First-principles data

Dy(IO3)3 (P21/c), interstitial O, in equilibrium with the phases into which the crystal would decompose by r²SCAN with HSE06 band edges -> formation energy with the Fermi level at midgap 1.71 eV
cubic ordered AlSb0.25As0.75 (P-43m), Mg substituting for Al, at the chemical potential limit most favorable to the defect by r²SCAN+rVV10 with HSE06 band edges (remark: further charges may be stable) -> formation energy with the Fermi level at midgap 0.75 eV
tetragonal Cu3AsS4 (I-42m), F substituting for S, at the chemical potential limit most favorable to the defect by r²SCAN with HSE06 band edges (remark: further charges may be stable) -> formation energy with the Fermi level at midgap 0.99 eV
tetragonal Cu2BeSiSe4 (I-42m), Ni substituting for Cu, at the chemical potential limit most favorable to the defect by r²SCAN with HSE06 band edges (remark: further charges may be stable) -> formation energy with the Fermi level at midgap 1.07 eV
Li4SeO5 (C2/c), Cu on Li's site, site 8f at 0.11 0.17 0.44, in the growth that favours it most by r²SCAN with HSE06 band edges (remark: further charges may be stable) -> formation energy with the Fermi level at midgap 1.80 eV
cubic Ba2InTaO6 (Fm-3m), O vacancy, at the chemical potential limit most favorable to the defect by r²SCAN with HSE06 band edges (remark: further charges may be stable) -> formation energy with the Fermi level at midgap 1.56 eV
orthorhombic CsTbZnSe3 (Cmcm), Mg substituting for Tb, at the chemical potential limit most favorable to the defect by r²SCAN+rVV10 with HSE06 band edges (remark: further charges may be stable) -> formation energy with the Fermi level at midgap -0.22 eV
orthorhombic MgSnAsP (I212121), Li substituting for Mg, at the chemical potential limit most favorable to the defect by r²SCAN+rVV10 with HSE06 band edges -> formation energy with the Fermi level at midgap 0.82 eV
SrMgF4 (Cmc21), Li on Sr's site, in the growth that favours it most by r²SCAN with HSE06 band edges (remark: further charges may be stable) -> formation energy with the Fermi level at midgap -0.88 eV
triclinic MgGe2O5 (P-1), N substituting for O, 2i, frac. coords. 0.41 0.2 0.0, growth conditions minimizing the defect's E_form by r²SCAN with HSE06 band edges -> formation energy with the Fermi level at midgap 2.64 eV
orthorhombic ordered Hg0.25Zn0.75Se (Pmn21), Se-on-Zn antisite, lattice site 2a (0 0.83 0.49), growth environment most favourable for its incorporation by r²SCAN+rVV10 with HSE06 band edges -> formation energy with the Fermi level at midgap 1.53 eV
ThNBr (P4/nmm), interstitial Br, in the growth that favours it most by r²SCAN+rVV10 with HSE06 band edges -> formation energy with the Fermi level at midgap 3.88 eV